With r2SCAN, we obtain for an O vacancy with added N near the interface of amorphous Al2O3 on amorphous In3GaZn2O8 (0.4 Å into the amorphous Al2O3 from interface 2) (remark: one site in one model; shallow levels aren't counted; includes a wider rearrangement of the stack; a more oxidized form may be more stable) a stable defect charge at E_F − E_V = 0, with E_V that of a-In3GaZn2O8 of 5 e.